Computed values

rev-vdW-DF2 predicts that the reaction MoCp2Cl2* + B* → MoCp2Cl* + BCl* on Mo(110) precovered with 24.0 B per nm² (1.75 nm² of surface per periodic cell) (remark: this method missed its lab check on clean surfaces' barriers; the search may have missed a lower arrangement of the layer; the path may rise further; only an estimate, as no saddle converged) has an energy barrier measured from the isolated adsorbed reactants of 1.14 eV.
DFT-r2SCAN gives Mg,Ta-codoped polar orthorhombic Hf0.5Zr0.5O2 (Pca2₁) with 3.12% Mg and 6.25% Ta on the cation sites (stress-free, single Zr15Hf14Ta2MgO64 special quasirandom structure, collective polarization reversal through the nonpolar tetragonal intermediate) (remark: the same calculation in r2SCAN+rVV10 missed its lab check; real films switch at far lower fields) an intrinsic switching field from the maximum slope of the energy path, forward of 11.7 MV/cm and a theoretical intrinsic coercivity from the steepest slope of the polarization-reversal path, backward of 13.0 MV/cm.